NaMn₂SbSe (I4mm, tetragonal) by DFT-r2SCAN => formation energy per atom -0.64 eV/atom
Li₄Pb₂Si₃O₁₂ (R3̄c, rhombohedral) by DFT-r2SCAN => formation energy per atom -2.15 eV/atom
Li₂Ga₃ (R3̄m, rhombohedral) by DFT-r2SCAN => formation energy per atom -0.20 eV/atom
orthorhombic Bi₄Ti₃O₁₂ (Aea2, orthorhombic) by DFT-r2SCAN => formation energy per atom -2.29 eV/atom